PBE gives intermetallic Pt2Pb in Fd-3m a net spin moment of 0.00 Bohr magnetons per atom.
r2SCAN predicts that the ruthenium beryllium silicide RuBe2Si in F-43m has a net spin moment of 0.00 Bohr magnetons per atom.
r2SCAN+rVV10 gives BN in F-43m a net spin moment of 0.00 Bohr magnetons per atom.
r2SCAN+D4 gives the uranium tungsten oxide UWO6 in R-3 a net spin moment of 0.00 Bohr magnetons per atom.
r2SCAN+rVV10 predicts that barium hexafluoroantimonate in P-1 has a net spin moment of 0.00 Bohr magnetons per atom.
PBEsol gives Sr2TiGeO6 in Fm-3m a net spin moment of 0.00 Bohr magnetons per atom.
r2SCAN+rVV10 predicts that the rubidium copper chloride RbCuCl2 in I4/mcm has a net spin moment of 0.00 Bohr magnetons per atom.
r2SCAN gives TlCaP3O9 in P-6c2 a net spin moment of 0.00 Bohr magnetons per atom.
r2SCAN+rVV10 predicts that HfGeS4 in P2/m has a net spin moment of 0.00 Bohr magnetons per atom.
r2SCAN+rVV10 predicts that intermetallic KLa2Th2Ni4 in Immm has a net spin moment of 0.00 Bohr magnetons per atom.
r2SCAN predicts that kyawthuite (BiSbO4) in C2/c has a net spin moment of 0.00 Bohr magnetons per atom.
r2SCAN predicts that the potassium copper sulfide KCu5S3 in P4/nbm has a net spin moment of 0.00 Bohr magnetons per atom.